[LAK with a full core hole on r²SCAN geometries] InGaZnO4 (amorphous, quench rate = 270 K/ps), O atom (of a hydroxyl; neighbours Zn at 1.86 Å (which has 3 O), Zn at 1.96 Å (5 O); H at 0.983 Å; 0.98 Å from the defect) at interstitial H (charge +1; as a hydroxyl; nearest metals Zn at 2.3 Å, Zn at 2.4 Å, Ga at 2.5 Å, Ga at 2.8 Å and In at 3.2 Å), broadening of 1 eV, energy axis shifted so the ZnO peak matches experiment (remark: not checked against measurements; a learned potential made the glass): O K-edge absorption intensity at the top of peak 1 of 2 (as a cross section) = 1.32 Mb, absolute height of the 2nd of 2 peaks in the oxygen K-edge absorption spectrum = 0.88 Mb
[ωB97M-V//r²SCAN+rVV10] amorphous SiO2 surface with an OH density of 4.1 nm⁻², reaction O-[C6H15Si]* + Ru(EtCp)2 → O-Ru(EtCp)* + [C6H15Si]EtCp (Ru(EtCp)2 = bis(ethylcyclopentadienyl)ruthenium) at a full inhibitor layer of butyl(dimethylamino)dimethylsilane (bound by SiMe2(nBu)(NMe2) + H* → SiC6H15* + C2H7N; 2.1 per nm²), A = 1.45 nm² per cell (remark: not checked against measurements; from a constrained structure, not a true saddle; one patch of a glass that a learned potential made; the slab has a lower form): apparent activation energy relative to the separated reactants = 3.58 eV, reaction barrier from the adsorbed state = 4.44 eV